[r²SCAN] ScCuGe2 (Cmcm): colour parameter L* = 82, redness (a*) = -1, b* value = 3, chroma (C*ab) = 3
[r²SCAN] Ba6GaSi2 (Immm): volume per atom = 41.5 Å³ per atom
[r²SCAN] NiIrGaAl (P4mm): Im ε_inter at ħω = 3 eV = 11, Im ε_inter at ħω = 5 eV = 7.8
[r2SCAN+rVV10] Sr6PN2Cl3 (C2/m): ⟨V_Bader⟩(Sr) = 19.3 Å3, ⟨V_Bader⟩(P) = 38.1 Å3, ⟨V_Bader⟩(N) = 23.2 Å3, ⟨V_Bader⟩(Cl) = 33.0 Å3
[r²SCAN] Y8Ag2Ga (C2/m): Y 4d electron count per atom (filled states) = 2.1, DOS-weighted average of E − EF over occupied Y 4d states = -1.19 eV, Ag 4d electron count per atom (filled states) = 9.7, DOS-weighted average of E − EF over occupied Ag 4d states = -5.28 eV, Ga 4s electron count per atom (filled states) = 1.2, DOS-weighted average of E − EF over occupied Ga 4s states = -6.35 eV
[r²SCAN] Mg5In2 (Ibam): real permittivity ε′ at 633 nm = -29, imaginary dielectric function ε2(633 nm) = 32
[r2SCAN+rVV10] K6HgSe4 (P63mc): shear modulus G = 9.0 GPa, Young's modulus E = 23.7 GPa, Poisson ratio (ν) = 0.31, ρ_calc = 3.45 g/cm^3, bulk modulus B = 20.1 GPa, elastic anisotropy (universal index) = 0.41 [experiment: density 3.404 g/cm³ (hexagonal, X-ray density, X-ray diffraction)]
[r2SCAN+rVV10] La4Sb3S (P2/c): ⟨V_Bader⟩(La) = 24.2 Å3, ⟨V_Bader⟩(Sb) = 43.3 Å3, ⟨V_Bader⟩(S) = 32.8 Å3
[r²SCAN] Pt3Ag2 (I4/mmm): bare conduction-electron plasma energy Ep = 5.97 eV, lowest unscreened intraband plasma energy over electric-field directions = 3.99 eV, lowest-energy plasmon = 23.40 eV, plasmonic quality factor −ε1/ε2 at 633 nm = 0.75, αs (opaque sample) = 28 %, luminous transmittance T_lum for a 10 nm thin film = 23 %
[r²SCAN] MgRh6As4 (P-6m2): stiffness coefficient c11 = 288 GPa, stiffness coefficient c12 = 149 GPa, stiffness coefficient c13 = 153 GPa, stiffness coefficient c33 = 241 GPa, stiffness coefficient c44 = 48.5 GPa
[HSE] NaSiON (Pca21): calculated bandgap = 5.64 eV
[r²SCAN] YMg14Sb (Amm2): E_form = -0.07 eV/atom